DFT results

According to HSE06@PBE, a 2D sheet of GeSe (+2.25% uniaxial strain along a shortest lattice vector) has an ionisation energy of 4.58 eV.
According to DFT-LDA, a 2D sheet of BN (+1.2% uniaxial strain along a shortest lattice vector) has an ionisation energy of 6.11 eV.
At the vdW-DF-cx level, a 2D sheet of MoS₄W (+1% uniaxial strain in its plane, at right angles to a shortest lattice vector) shows an ionisation energy of 5.91 eV.
According to DFT (PBEsol), a 2D sheet of BiFSrTe₂ has an ionisation energy of 5.28 eV.
At the DFT (PBEsol) level, a 2D sheet of Se₂W shows an ionisation energy of 5.14 eV.
According to r2SCAN meta-GGA, a 2D sheet of HfS₄Zr has an ionisation energy of 6.76 eV.
At the HSE06@PBE level, a 2D sheet of MoTe₄W (+1.6% biaxial strain in its plane) shows an ionisation energy of 4.94 eV.
At the DFT (PBE) level, a 2D sheet of MoS₂ shows an ionisation energy of 5.94 eV.
According to DFT (PBE), a sheet of BiSbTe3 (+1.5% biaxial strain in its plane) has an ionisation energy of 5.21 eV.
According to DFT (PBEsol), a 2D sheet of AlI₃ (+1% biaxial strain in its plane) has an ionisation energy of 6.28 eV.
According to LAK, a 2D sheet of GaTe has an ionisation energy of 5.45 eV.
According to revPBE, a sheet of In5GaTe2Se4 (-1.5% biaxial strain in its plane) (remark: doubtful) has an ionisation energy of 5.08 eV.
At the PBE0@PBE level, a sheet of HfZrS2Se2 (+1.5% biaxial strain in its plane) shows an ionisation energy of 6.86 eV.
According to HSE06@PBE, a 2D sheet of ClIn has an ionisation energy of 5.76 eV.
At the DFT (PBEsol) level, a 2D sheet of GaS shows an ionisation energy of 5.99 eV.
At the HSE06@PBE level, a 2D sheet of Bi₃SbTe₆ shows an ionisation energy of 5.44 eV.